We ran GGA-PBEsol on tetragonal As2In3P in P4/mmm, #123 (lattice fixed to that of In3PSb2) and found that its DOS near E_F (about ±0.2 eV) is 0.648 states/eV per atom.

When MgLaAgSi2 in I-4m2 is calculated with r²SCAN-L, the DOS near E_F (about ±0.2 eV) is 0.471 states/eV per atom.

We ran GGA-PBEsol on rhombohedral Al2B3Zr5 in R-3m, #166 and found that its DOS near E_F (about ±0.2 eV) is 0.760 states/eV per atom.

We ran SCAN on rhombohedral CrRh in R-3m, #166 (remark: not the ground state; doubtful) and found that its DOS near E_F (about ±0.2 eV) is 1.054 states/eV per atom and its average Fermi velocity is 4.350 10⁵ m/s.

We ran rSCAN on monoclinic C3Cr2Ta2Ti2 in C2/m, #12 and found that its DOS near E_F (about ±0.2 eV) is 0.385 states/eV per atom.

We ran GGA-PBEsol on tetragonal CrNi6Sb in P4/mmm, #123 (uniaxial [110] strain of -0.8%) and found that its DOS near E_F (about ±0.2 eV) is 0.999 states/eV per atom, its near-E_F spin polarization is 51.14 %, its largest atomic spin magnetic moment is 1.933 Bohr magnetons, its strain energy is 0.564 meV atom⁻¹ and its uniaxial stress (+ tensile, − compressive) is -2.057 GPa.

We ran HSE06 on A15 V3Pt in Pm-3n (at 6 GPa) and found that its DOS near E_F (about ±0.2 eV) is 0.886 states/eV per atom.

When orthorhombic MoSi3Ti4 in Cmmm, #65 (under an applied pressure of 2 GPa) is calculated with GGA-PBEsol, the DOS near E_F (about ±0.2 eV) is 0.882 states/eV per atom.

When orthorhombic AgCuNiPtTi4 in Pmm2, #25 is calculated with GGA-PBEsol, the DOS near E_F (about ±0.2 eV) is 1.130 states/eV per atom, the near-E_F spin polarization is 0.69 % and the largest atomic spin magnetic moment is 0.177 Bohr magnetons.

When Ti2BN in Cmcm (+3% uniaxial strain along [010]) is calculated with AM05, the DOS near E_F (about ±0.2 eV) is 0.378 states/eV per atom.

When tetragonal Bi2NbSi2Zr in P4mm, #99 is calculated with GGA-PBEsol (remark: doubtful), the DOS near E_F (about ±0.2 eV) is 0.296 states/eV per atom.

We ran LDA on cubic CoPt7 in Fm-3m, #225 and found that its DOS near E_F (about ±0.2 eV) is 1.552 states/eV per atom, its near-E_F spin polarization is -26.96 % and its largest atomic spin magnetic moment is 2.026 Bohr magnetons.

When CoGaAl in P42/mmc is calculated with AM05, the DOS near E_F (about ±0.2 eV) is 0.505 states/eV per atom.

When rhombohedral Ir3Ru3V2 in R-3m, #166 (sheared by +1.8% between the [0001] and [11-20] axes) is calculated with GGA-PBEsol, the DOS near E_F (about ±0.2 eV) is 0.771 states/eV per atom, the strain energy is 2.262 meV atom⁻¹ and the shear stress component is 2.971 GPa.

We ran GGA-PBEsol on tetragonal FeMnNi5Pt in P4/mmm, #123 and found that its DOS near E_F (about ±0.2 eV) is 0.793 states/eV per atom, its near-E_F spin polarization is -33.37 % and its largest atomic spin magnetic moment is 3.271 Bohr magnetons.

When tetragonal BiTi7 in I4/mmm, #139 ((110) in-plane biaxial strain of +3%) is calculated with rMS-RPBEl, the DOS near E_F (about ±0.2 eV) is 1.192 states/eV per atom.

When Ag2Se3 in Immm is calculated with AM05, the DOS near E_F (about ±0.2 eV) is 0.406 states/eV per atom.

When monoclinic Au2Ba3OSr in C2/m, #12 (uniaxial [010] strain of +1%) is calculated with GGA-PBEsol (remark: doubtful: it relaxed to a cell whose proportions differ from the given one's by over 8%), the DOS near E_F (about ±0.2 eV) is 0.742 states/eV per atom, the strain energy is 0.187 meV atom⁻¹ and the uniaxial stress (+ tensile, − compressive) is 0.327 GPa.

We ran GGA-PBEsol on tetragonal Al4Ni3Ru2Ta in P4mm, #99 and found that its DOS near E_F (about ±0.2 eV) is 0.546 states/eV per atom.

We ran LDA on half-Heusler CuMgSb (+3% (001) biaxial strain, out-of-plane dimension fixed) and found that its DOS near E_F (about ±0.2 eV) is 0.165 states/eV per atom, its average Fermi velocity is 6.620 10⁵ m/s, its strain energy is 16.91 meV atom⁻¹ and its mean in-plane stress σ_∥ (positive = tensile) is 4.375 GPa.

We ran GGA-PBEsol on tetragonal Ni4Rh in I4/mmm, #139 ((001) in-plane biaxial strain of -2%) and found that its DOS near E_F (about ±0.2 eV) is 1.579 states/eV per atom, its near-E_F spin polarization is -53.44 %, its largest atomic spin magnetic moment is 0.658 Bohr magnetons, its orbital magnetic moment of the most magnetic element is 0.047 Bohr magnetons, its strain energy is 8.793 meV atom⁻¹ and its mean in-plane stress σ_∥ (positive = tensile) is -6.515 GPa.

When tetragonal GeMnZr in I4/mmm, #139 (uniaxial [001] strain of +2.25%) is calculated with PBEsol+SOC, the DOS near E_F (about ±0.2 eV) is 0.729 states/eV per atom, the largest atomic spin magnetic moment is 2.007 Bohr magnetons and the maximum absolute site-resolved orbital moment m_orb is 0.014 Bohr magnetons.

We ran TPSS on monoclinic NiSi4Ti2Zr in Pm, #6 ((001) in-plane biaxial strain of -3.6%) and found that its DOS near E_F (about ±0.2 eV) is 0.566 states/eV per atom, its strain energy is 23.18 meV atom⁻¹ and its mean in-plane stress σ_∥ (positive = tensile) is -5.896 GPa.

We ran LDA on CdZr3O in Cmcm and found that its DOS near E_F (about ±0.2 eV) is 0.701 states/eV per atom.

We ran TPSS on orthorhombic Ir3Pd5 in Cmmm, #65 and found that its DOS near E_F (about ±0.2 eV) is 1.304 states/eV per atom.

We ran TM on Ir3Ni2Cu in P3m1 and found that its DOS near E_F (about ±0.2 eV) is 1.331 states/eV per atom.

When Sc4Sb2AsP in P-3m1 is calculated with r²SCAN+SOC, the DOS near E_F (about ±0.2 eV) is 0.213 states/eV per atom.

When trigonal Al2CuNi3 in P3m1, #156 (+2.4% (11-20) biaxial strain, out-of-plane dimension fixed) is calculated with MS-PBEl, the DOS near E_F (about ±0.2 eV) is 0.749 states/eV per atom.

When orthorhombic Bi3InSe2Te4 in Imm2, #44 is calculated with MS-PBEl, the DOS near E_F (about ±0.2 eV) is 0.518 states/eV per atom.

When cubic InPtTi6 in Pm-3, #200 (under an applied pressure of 1.5 GPa) is calculated with rev-vdW-DF2, the DOS near E_F (about ±0.2 eV) is 1.200 states/eV per atom.

We ran LDA on GaB3NP3 in Pm and found that its DOS near E_F (about ±0.2 eV) is 0.079 states/eV per atom.

When Hf2ZrCo3 in P4/mmm is calculated with PBEsol+SOC, the DOS near E_F (about ±0.2 eV) is 1.070 states/eV per atom, the largest atomic spin magnetic moment is 0.558 Bohr magnetons and the maximum absolute site-resolved orbital moment m_orb is 0.035 Bohr magnetons.